First-principles data

Task: estimate the DFT (PBEsol) result for RuCo(110) (P4/mmm) (film 7.2 angstroms in thickness).
Answer: mean distance to the nearest neighbour 2.440 Å, distance between the film's outermost nuclei 5.365 Å and shortest distance between two atoms 2.408 Å